Simulation summary

DFT-r2SCAN run on zirconium telluride (Zr₁₉Te₂₀) (P6₃/mmc, no. 194) finished: E_form = -1.03 eV atom⁻¹
HSE06+D3 run on lithium aluminum tin sulfide (LiAlSn₂S₄) (P1̄, no. 2) finished: net magnetic moment μ = 0.00 Bohr magnetons per atom
DFT-r2SCAN run on platinum copper silicide (PtCu₂Si₃) (P6₃/mmc, no. 194), (101̄0) surface plane, alternative termination (remark: perhaps lowered by a distortion) finished: surface formation energy = 0.67 J m-2
DFT-HSE06 run on cesium sodium yttrium bromide (Cs₂NaYBr₆) (P2₁/c, no. 14) finished: calculated band gap Eg = 5.51 eV